Q: What does PBEsol on r2SCAN geometries give for an Fe atom inserted into amorphous SiO2 (+1 charge state, Fermi level at the middle of the gap, averaged over supercells using the most stable site in each) (remark: not checked against measurements; a learned potential made the glass)?
A: The solution energy with respect to elemental bulk Fe is 3.63 eV and the solution energy referenced to the isolated Fe atom is -2.03 eV.

Q: What does r2SCAN give for an In atom (bonded to 6 O at 2.07 to 2.53 Å) in amorphous In-Ga-Zn oxide (In:Ga:Zn = 2:2:1) (defect-free, quenched sample 5) (remark: such values missed their lab check, which had only other elements; a learned potential made the glass)?
A: The C_Q(¹¹⁵In) is -111 MHz and the asymmetry parameter of the nuclear quadrupole interaction is 0.85.

Task: estimate the DD-PBE0 on HSE06 geometries result for Li on Zn's site next to N on O's site in InGaZnO4 (P2/m) (Ga and Zn ordered in rows, charge -1, spin 1/2, on the O site with 2 Ga and 2 Zn at a mean 2.03 Å, about Cs symmetry).
Answer: net spin magnetization summed over all Ga sites -0.01 electrons, net spin magnetization summed over all In sites 0.00 electrons, net spin magnetization summed over all Li sites 0.01 electrons, net spin magnetization summed over all N sites 0.88 electrons, net spin magnetization summed over all O sites 0.12 electrons and net spin magnetization summed over all Zn sites 0.00 electrons

Task: estimate the ωB97X-D3(BJ) result for the gas-phase reaction WCl5 + cyclo[OSiH2OSiH2] → W(OSiH2OSiH2Cl)Cl4 (second reactant: a molecular model of a siloxane ring of two Si; surface modeled: silica).
Answer: ΔS_rxn at 298 K and 1 bar -140.0 J/(mol K) and change in zero-point energy on reaction 4.3 kJ mol⁻¹

Task: estimate the rev-vdW-DF2 result for the splitting of surface-bound SiClF2 into surface-bound SiClF and one fluorine adatom on the molybdenum/silicon-terminated (110) face of tetragonal MoSi2.
Answer: transition-state F–Si bond length for the bond being broken 2.82 Å, magnitude of the imaginary frequency at the transition state in the rigid-slab approximation 37 cm-1, net charge on the adsorbate at the saddle point (Bader partitioning) -0.91 e and ΔE_ZPE‡ for the forward reaction -0.02 eV

Q: What does r2SCAN+rVV10 give for polar orthorhombic HfO2 with Ce substituting for 25% of the cations (stress-free, one Hf24Ce8O64 SQS, homogeneous ferroelectric reversal along the tetragonal-mediated path) (remark: the tetragonal structure is distorted)?
A: The average volume per cation in the transition-state structure is 35.04 Å³ and the calculated band-gap energy (at the transition state) is 2.30 eV.

Task: estimate the LDA result for an NbOI2-type monolayer of NbOCl2 (at +4% strain along the metal-oxygen chain axis with the other axis held, uniform polarization reversal at fixed lattice) (remark: not checked against measurements).
Answer: switching barrier 110.24 meV per 8-atom cell

Task: estimate the rev-vdW-DF2 result for adsorbed cyclo[CCHCH2CHCHCHCHCH] on the Si-terminated IrSi(011) surface (axes b < a < c) (remark: this method missed its lab check).
Answer: ΔE_form (ref. CH4(g) and H2(g)) 8.33 eV

Q: What does scalar-relativistic MP2 give for a free pair of neutral zirconium and ruthenium atoms (most stable electronic state found, E = 0 for the dissociated atoms) (remark: not checked against measurements)?
A: The interaction energy at a separation of 1.1 Å is 102.5 eV.

Q: What does BEEF-vdW on rev-vdW-DF2 geometries give for an ordered monolayer of the phosphonic acid C18H39O3P (R-PO(OH)2 → RPO3H* + ½ H2, R = octadecyl) on bare (100)-oriented copper surface (5.26 molecules/nm², 2 per cell) (remark: not checked against measurements)?
A: The work function of the unfunctionalized surface is 4.74 eV.

Task: estimate the LDA on r2SCAN+rVV10 geometries result for a free-standing (101) film of 8 cation layers cut from polar orthorhombic (Pca21) HfO2 (polar axis c, with 4 H2O taken up on each face per 36 Å² cell) (remark: not checked against measurements; includes the effect of the field from its faces' net charge; it may have no barrier to the lower form; only metastable).
Answer: surface excess energy per unit area relative to the parent crystal and gaseous H2O at 0 K, averaged over both sides -0.798 J/m² and energy measured from the monoclinic (P21/c) bulk and a reservoir of free H2O at 0 K -178.1 meV per cation

Task: estimate the r2SCAN-D4//ωB97X-D3(BJ) result for the gas-phase ligand exchange Pt(acac)2 + Si2H6 → PtH(acac) + CH3C(O)CHC(CH3)OSiH2SiH3 (acac: acetylacetonate) (remark: not checked against measurements).
Answer: enthalpy change of the reaction at 298 K 153.1 kJ mol⁻¹

Task: estimate the PBEsol on r2SCAN geometries result for one impact of a neutral 25 eV Cl atom on bare (100) face of Si with tilted dimers in p(2×2) periodicity (incident perpendicular to a 0 K slab, targeted 0.1 Å from the uppermost Si atom, undeflected path passing 0.10 Å from a top Si atom and 1.82 Å from one 1.4 Å below the top, at the instant of peak force on the projectile) (remark: not checked against measurements; one trajectory, not a mean).
Answer: potential energy with respect to the substrate at rest and the projectile at infinite separation 9.13 eV

Task: estimate the ωB97M-V//ωB97X-D3(BJ) result for gaseous Ru(O)H (name: hydridooxoruthenium) (remark: not checked against measurements).
Answer: vertical ionization energy 9.06 eV and EA (vertical) 1.31 eV

Task: estimate the LAK on r2SCAN geometries result for an O atom (bonded to 3 Ga at 1.82 to 1.87 Å) in amorphous Ga2O3 (defect-free, quenched sample 1) (remark: such values missed their lab check; a learned potential made the glass).
Answer: ¹⁷O quadrupolar coupling constant C_Q 4.58 MHz

Q: What does transition-state theory on ωB97M-V//r2SCAN+rVV10 give for the reaction CH3O3S* + H* → MeSO3H at a full inhibitor layer of methanesulfonic acid (bound by MeSO3H + OH* → CH3SO3* + H2O; 3.4 per nm²) on amorphous SiO2 with 4.1 OH/nm² (cell footprint 1.45 nm²) (remark: r2SCAN+rVV10 missed its lab check on layers' densities and losses; one patch of a glass that a learned potential made; the adsorbed product is no minimum; the loss may only thin the layer; the products lie above the transition state; the slab has a lower form)?
A: The lg(r_net / s⁻¹) per site, competing pathways excluded, T = 150 °C is -6.5, the lg(r_net / s⁻¹) per site, competing pathways excluded, T = 250 °C is -1.8, the lg(r_net / s⁻¹) per site, competing pathways excluded, T = 350 °C is 1.4 and the lg(r_net / s⁻¹) per site, competing pathways excluded, T = 450 °C is 3.6.

Task: estimate the rev-vdW-DF2 result for the reaction SiCl* → Cl* + Si* on Mo(110) (remark: this method missed its lab check; the saddle is mainly another motion than the bond's breaking).
Answer: energy barrier for the surface reaction from the adsorbed initial state 0.36 eV

Q: What does PBEsol give for polar orthorhombic (space group No. 29, Pca2_1) Hf0.5Zr0.5O2 containing Mo on 12.5% of cation sites and compensating cation-site vacancies on 6.25% of cation sites (fully relaxed, one Zr14Hf12Mo4O64 special quasirandom structure (SQS), single-domain, x_1 along the long axis and x_3 along P, with P referenced to fluorite) (remark: not checked against measurements; functionals disagree widely)?
A: The e33 piezoelectric coefficient is -0.95 C/m2.

Task: estimate the HSE06 result for interstitial Fe in wurtzite AlN (P63mc) (remark: a lower state may be missing; this method missed its lab check on levels).
Answer: ZPL position for hole capture by a center of charge 0 4.05 eV, E_rel (h⁺ capture at q = 0) 0.89 eV, average phonon energy ⟨ħω⟩ for hole trapping at a defect of charge 0 73 meV, lower limit on the Huang–Rhys factor for hole capture by a center of charge 0 12.3, classical NMP hole-capture barrier (initial charge state 0) 2.79 eV and vertical emission energy for radiative hole capture by the 0 state 3.16 eV

Task: estimate the r2SCAN result for an In atom (neighbours O at 2.13, 2.14, 2.14, 2.21, 2.21 and 2.51 Å; nearest metal Zn at 3.14 Å; 4.32 Å from the defect) at interstitial H (charge 0; as H on metal; nearest metals Zn at 1.7 Å, Zn at 1.8 Å, Zn at 2.9 Å, In at 3.1 Å and Zn at 3.2 Å) in amorphous In-Zn mixed oxide with a molar In-to-Zn ratio of 1:2 (remark: a learned potential made the glass; this form is never the stable one in HSE06).
Answer: s-orbital spin population in the atom's PAW sphere -0.001 electrons, p contribution to the atom's net spin in its projector augmented-wave (PAW) sphere -0.001 electrons and on-site d spin population (PAW sphere) 0.001 electrons

Task: estimate the HISS result for an N dangling bond (backed by two Si) with Se in place of the N near the interface of SiO2 on Si3N4 (within non-crystalline Si3N4, 6.0 Å from interface no. 2) (remark: one site in one model; the glass itself may hold the carrier; the same calculation in HSE06 missed its lab check).
Answer: Fermi level above the amorphous Si3N4 VBM at which charge states +2 and +1 have equal formation energy 0.72 eV and Fermi level above the amorphous Si3N4 VBM at which charge states +1 and 0 have equal formation energy 0.94 eV

Q: What does transition-state theory with Eckart tunneling on ωB97M-V//ωB97X-D3(BJ) give for the vapor-phase ligand metathesis of SiCl(CH3)3 with AlH3 giving SiH(CH3)3 and AlH2Cl (remark: not checked against measurements)?
A: The log10 k at 100 °C (high-pressure limit, k in cm³ molecule⁻¹ s⁻¹) is -15.7, the log10 k at 200 °C (high-pressure limit, k in cm³ molecule⁻¹ s⁻¹) is -15.3, the log10 k at 300 °C (high-pressure limit, k in cm³ molecule⁻¹ s⁻¹) is -15.0 and the log10 k at 400 °C (high-pressure limit, k in cm³ molecule⁻¹ s⁻¹) is -14.8.

Task: estimate the r2SCAN+rVV10 result for polar orthorhombic (space group No. 29, Pca2_1) ZrO2 containing Mo on 12.5% of cation sites and compensating cation-site vacancies on 6.25% of cation sites (fully relaxed, one Zr26Mo4O64 special quasirandom structure (SQS), single-domain, x_1 along the long axis and x_3 along P, with P referenced to fluorite) (remark: not checked against measurements; uncertain, as one strain is very soft).
Answer: piezoelectric modulus d31 -7.7 pm/V, piezoelectric modulus d32 -5.0 pm/V, piezoelectric modulus d15 -8.0 pm/V and piezoelectric modulus d24 14.1 pm/V

Task: estimate the rev-vdW-DF2//r2SCAN+rVV10 result for the reaction TaCl5 → TaCl4* + Cl* at a full inhibitor layer of (dimethylamino)trimethylsilane (bound by SiMe3(NMe2) → SiC5H14N* + ½ H2; 2.0 per nm²), less one molecule per cell, on W (110), bare (cell footprint 1.48 nm²) (remark: not checked against measurements).
Answer: TS energy relative to separated reactants -3.82 eV, activation barrier relative to the adsorbed state 0.83 eV and E(adsorbed products) − E(separated reactants) -4.91 eV

Task: estimate the r2SCAN+rVV10 result for Hf/C co-substituted wurtzite Al0.75Sc0.25N (2.08% of cation sites Hf, 2.08% of anion sites C) (fully relaxed, single Al35Sc12HfCN47 SQS).
Answer: mean q_B(Al) 2.49 e, mean q_B(Sc) 1.89 e, mean q_B(Hf) 2.20 e, mean q_B(N) -2.33 e and mean q_B(C) -2.75 e

Q: What does r2SCAN+rVV10 give for a shorted capacitor of polar (Pca21) Hf0.5Zr0.5O2 (001) between W(110) electrodes (8 cation planes thick, ordered alloy, bcc W strained to fit the film, abrupt single-domain model, polarization counted from cubic fluorite, with 1/6 O added for each outermost cation at its top interface, polarized away from the top interface) (remark: not checked against measurements; includes any change in the interface's reconstruction)?
A: The formation energy of the O-rich interface from the stoichiometric one, referenced to O2 at 0 K without correction is -4.16 eV per O added.

Task: estimate the r2SCAN result for a phosphorus–indium divacancy in InP (global-minimum configuration found for each charge state).
Answer: relaxation volume in charge state 0 -2.5 Å³, biaxial strain coefficient of the formation energy, (001) plane, tensile strain positive, charge state q = 0 10 meV/%, minimum ∂E_form/∂ε over orientations, uniaxial tension along [110] with lateral relaxation, charge state 0 -5 meV/% and highest slope of formation energy vs. tensile strain among defect orientations, uniaxial stress along [110], charge 0 15 meV/%

Q: What does r2SCAN+rVV10 give for the reaction O-H* + HfCl4 → O-HfCl3* + HCl at a full inhibitor layer of bis(dimethylamino)dimethylsilane (bound by SiMe2(NMe2)2 + H* → SiC4H12N* + C2H7N; 1.8 per nm²) on amorphous Al2O3 with 7.2 OH per nm² (1.11 nm² cell) (remark: not checked against measurements; one patch of a glass that a learned potential made; the separated products may be too high; the slab has a lower form)?
A: The reaction energy from the separated reactants to the separated products is -0.19 eV.

Task: estimate the transition-state theory on ωB97M-V//r2SCAN+rVV10 result for the reaction Ru(chd)(CO)3 → Ru(chd)(CO)2* + CO (Ru(chd)(CO)3 = tricarbonyl(1,3-cyclohexadiene)ruthenium) on amorphous Si3N4 film surface with NH2 and NH site densities of 4.3 and 4.3 nm⁻², respectively (in-plane cell area 1.16 nm², pressure of the gas 10 Pa) (remark: r2SCAN+rVV10 missed its lab check on sticking probabilities; its edge-sharing tetrahedra may be unusually reactive; one patch of a glass that a learned potential made; the slab has a lower form).
Answer: lg(r_net / s⁻¹) per site, competing pathways excluded, T = 150 °C -10.5, lg(r_net / s⁻¹) per site, competing pathways excluded, T = 250 °C -8.6, lg(r_net / s⁻¹) per site, competing pathways excluded, T = 350 °C -7.3 and lg(r_net / s⁻¹) per site, competing pathways excluded, T = 450 °C -6.4

Q: What does r2SCAN on r2SCAN+rVV10 geometries give for the reaction Si-O + H2O → Si-OH + H-O of one molecule with one Si-O bond in amorphous Si42C10O64 cell representing H-free SiOC with 9 at.% C (one representative site, d(Si–O) = 1.63 Å, ∠Si–O–Si = 134°, attacked Si bound to 4 O, leaving O to 2 Si) (remark: the same calculation in r2SCAN+rVV10 missed its lab check on reaction energies; the glass is a bond-switching model; the attacked bond doesn't fully break)?
A: The energy of reaction from the separated gas molecule and glass, negative when energetically favored is 0.78 eV.

Task: estimate the rev-vdW-DF2 result for Sc adatom on free-standing monolayer 2H-WS2 (remark: such values missed their lab check).
Answer: E(0/-1) - E_VBM 2.00 eV, E_CBM - E(0/-1) -0.14 eV and (0/-1) transition level referenced to vacuum -3.93 eV

Q: What does optB88-vdW//rev-vdW-DF2 give for the elementary step CHCC* + * → CCC* + H* on NbSi2(10-12) with Si termination (remark: the same calculation in rev-vdW-DF2 missed its lab check; the surface itself rearranges)?
A: The energy barrier for the surface reaction from the adsorbed initial state is 1.18 eV.